DFT results

amorphous InGaZnO4, O atom (bonded to 2 In and 1 Ga; 2.87 Å from the defect) at an O vacancy holding one H (charge -1; as H on metal; the missing O was bonded to 1 In and 2 Ga; nearest metals Ga at 1.5 Å, Zn at 1.6 Å, Zn at 2.3 Å, Ga at 2.5 Å and Ga at 3.0 Å) by r²SCAN (remark: such values missed their lab check; a learned potential made the glass; metals trap two of the electrons, and in HSE06 such forms are almost never as stable as charge +1) -> C_Q(¹⁷O) 5.70 MHz, electric field gradient asymmetry parameter 0.58
Ag_2 cluster on Ru(0001) with a 1/4 ML (2×2) O overlayer in hcp hollow sites, best structure from the search, no reaction with the substrate by GGA-PBEsol (remark: the same calculation in r2SCAN+rVV10 missed its lab check) -> cluster binding energy per atom vs. separated adatoms on the surface (positive = bound) 0.08 eV, detachment energy of one atom to an isolated adatom 0.16 eV, per-atom energy with the bulk metal as zero 0.50 eV, cohesive energy per atom of the adsorbed cluster, including its bonding to the surface, vs. free atoms (positive = bound) 2.59 eV
gaseous SiCl3(OSiH3)⁺, doublet, cation of: trichloro(siloxy)silane by ωB97X-D3(BJ) -> largest Cl-Si-O angle (at the central atom) 114 degrees
corundum (alumina), substitutional C on the Al site complexed with substitutional C on the Al site, charge -2, atom: O with 1 C at 1.42 Å and 3 Al at 1.92 to 2.20 Å, 1.4 Å from the defect by HSE06 ΔSCF on r2SCAN geometries (remark: such values missed their lab check) -> EB(O 1s) − EB(O 1s, perfect crystal) 1.13 eV
titanium disilicide (space group Cmcm), Si randomly substituted for Ti, concentration 18% on the titanium sublattice, 6.1 per 100 sites overall by r2SCAN on PBEsol geometries (remark: many defects may have changed form on relaxing) -> Fermi-level DOS per atom 0.28 states/(eV atom)
fcc Al(111) junction with an F areal density of 8 × 10¹⁸ m⁻² between the two Al leads, sequence given from the bottom, parallel close-packed rows, twinned leads by r²SCAN (remark: an idealized interface) -> d_min(F-Al) 1.84 Å
dimerized Si(100)-(2×1) surface saturated with one H atom per dimer atom, SiHCl3 adsorbed, 1.18 nm² surface unit cell, gas-phase pressure of 10 Pa by transition-state theory on optB88-vdW//r2SCAN+rVV10 (remark: not checked against measurements) -> log₁₀ of the equilibrium fractional surface coverage of the undissociated molecule at 250 °C, reactions excluded -8.6
amorphous mixed oxide of indium, gallium and zinc in the atomic proportions 5:1:3, In atom (bonded to 5 O; to 6 O without the defect; 2.45 Å from the defect) at an O vacancy (charge 0; the missing O was bonded to 3 In and 1 Zn; nearest metals Zn at 1.6 Å, In at 2.0 Å, In at 2.2 Å, In at 2.4 Å and In at 3.6 Å) by r²SCAN (remark: not checked against measurements; a learned potential made the glass; it may ionize in a larger cell; with the core hole its sign may differ) -> initial-state ΔBE(In 1s) vs. the In mean in the defect-free film 0.56 eV, In 1s binding energy shift in the initial-state approximation, relative to the same atom without the defect 0.35 eV
gaseous BH(NH3)⁺, doublet, cation of: amminehydridoboron by ωB97X-D3(BJ) -> r(B-H) (center to ligand) 1.186 Å, B–N interatomic distance 1.542 Å, H-B-N bond angle 120 °
Si0.5Ge0.5(100)-(2×1), with one H on each dimer atom, then modified (added HF: 3.3 per nm²), recoil ejection of GeH2 from the surface, kick along the outward normal to the group GeH2 as a whole, which has 2 Ge-Si bonds to the surface and whose Ge lies 3.16 Å below the highest atom, 1.22 nm² cell at 0 K, one trajectory after a recoil of 6.368 eV by r2SCAN molecular dynamics -> Δz(GeH2, t = 13.3 fs) 0.53 Å, Δz(GeH2, t = 28.3 fs) 1.04 Å, Δz(GeH2, t = 46.3 fs) 1.53 Å, Δz(GeH2, t = 74.8 fs) 2.01 Å, Δz(GeH2, t = 141.7 fs) 2.5 Å, Δz(GeH2, t = 222.34 fs) 3 Å
amorphous TiO2 surface with an OH density of 4.1 nm⁻², H2O adsorbed on a full inhibitor layer of (dimethylamino)trimethylsilane (bound by SiMe3(NMe2) + H* → SiC3H9* + C2H7N; 3.4 per nm²), supercell area of 1.46 nm² by r2SCAN+rVV10 (remark: one patch of a glass that a learned potential made) -> difference in cell dipole moment, after minus before adsorption (positive if its positive end points outward) -0.09 e Å, zero-point energy (ZPE) contribution to the adsorption energy 0.08 eV, ΔS_ads (harmonic, 250 °C, 1 bar) -126 J/(mol K)
wurtzite zinc oxide, substitutional Si on the Zn site, lowest-energy structure taken separately for each charge by HSE (remark: not checked against measurements) -> Ω_rel for q = +2 with EF at the valence-band maximum 1.3 Å3, charge-state +2 relaxation volume, Fermi level pinned to the conduction band edge 6.5 Å3, slope of defect formation energy vs. (001) biaxial tensile strain, charge state +2, Fermi level at VBM -39 meV/%, slope of defect formation energy vs. tensile strain, uniaxial stress along [100], charge +2, Fermi level at the valence band edge -11 meV/%
silicon-doped, cation-deficient Al0.75Sc0.25N, hexagonal BN-like polymorph with planarity enforced, 18.8% dopant and 6.25% compensating vacancies on cation sites, stress-free, Al24Sc12Si9N48 SQS supercell, one configuration by HSE06 on r2SCAN+rVV10 geometries (remark: this method missed its lab check) -> calculated bandgap (counting any defect levels) 3.1 eV
an extra O atom in amorphous TiN, in one cell, at the most stable site, with nearby atoms Ti 1.95, Ti 1.99, Ti 2.02, Ti 2.05 Å away, without zero-point energy by PBEsol on rescaled r2SCAN geometries (remark: not checked against measurements; a learned potential made the glass) -> dissolution energy per atom from gaseous triplet O2 at the most stable site -4.57 eV
lithium–sulfur neutral-atom pair in isolation, lowest potential curve found, separated-atom asymptote set to zero by scalar-relativistic MP2 (remark: not checked against measurements) -> interatomic potential at 1.3 Å 4.029 eV, interatomic potential at 1.4 Å 1.735 eV, interatomic potential at 1.5 Å 0.138 eV, interatomic potential at 1.6 Å -0.941 eV
gas-phase dissociative ionization e⁻ + SiMe3(Me-amd) → SiMe3⁺ + Me-amd + 2 e⁻, Me-amd: N,N'-dimethylacetamidinato by B2GP-PLYP-D3(BJ)//ωB97X-D3(BJ) (remark: not checked against measurements) -> Eth (thermochemical, 0 K) 10.35 eV